When RhAl (CsCl prototype), Σ3 (112)[1-10] symmetric tilt grain boundary, P on Al site (1 solute atom per 0.87 nm²) is calculated with r2SCAN meta-GGA (remark: not checked against measurements), the impurity segregation energy at the most favourable site with respect to a substitutional lattice site in bulk RhAl (negative = exothermic) is -0.95 eV.